{"formula": "Mg3MoO6", "sg": "R-3", "xc": "r2SCAN meta-GGA", "E_f [eV atom⁻¹]": -2.62}
{"formula": "TlAlS2O8", "sg": "P-3m1", "xc": "r2SCAN meta-GGA", "E_f [eV atom⁻¹]": -1.82}
{"formula": "SrMg2Al2N4", "sg": "Cm", "xc": "r2SCAN meta-GGA", "E_f [eV atom⁻¹]": -1.26}
{"formula": "orthorhombic perovskite CdKF3", "xc": "r2SCAN meta-GGA", "E_f [eV atom⁻¹]": -2.71}
{"formula": "Cu4Bi2S5", "sg": "R-3m", "xc": "r2SCAN meta-GGA", "E_f [eV atom⁻¹]": -0.20}
{"formula": "MoTaO4", "sg": "I4_1md", "xc": "r2SCAN+U", "E_f [eV atom⁻¹]": -2.52}
{"formula": "TlCs5Cl6", "sg": "C2/m", "xc": "r2SCAN+rVV10", "E_f [eV atom⁻¹]": -2.11}
{"formula": "Ag2SrO2", "sg": "I4_1/amd", "xc": "r2SCAN meta-GGA", "E_f [eV atom⁻¹]": -1.28}